Crystal & Space group & Case & Functional & Result \\
\hline
Co3Ni & R-3m & (11-20) surface, 6.1 Å film & DFT (PBEsol) & net magnetization 1.5 μB per atom \\
Sc2TiZn3 & P4/mmm & - & vdW-DF-cx & DOS within ~0.2 eV of EF 0.982 states/eV per atom \\
ordered W0.25Mo0.75Se1.5Te0.5 & Pmm2 & tellurium-site bromine, 1 out of 4 & r2SCAN+D3(BJ) & lattice parameter along the a axis 3.341 Å; b-axis lattice constant 13.27 Å; lattice parameter c 5.795 Å; average bond length at the dopant site (3 nearest neighbors) 2.616 Å; volume change per atom -1.628 % \\
ordered Zn2Sn0.5Ge0.5O4 & C2/m & - & hybrid DFT (HSE06) & calculated maximum bandgap in the neighbourhood of the Fermi energy 2.969 eV; calculated highest occupied to lowest unoccupied eigenvalue gap 2.969 eV \\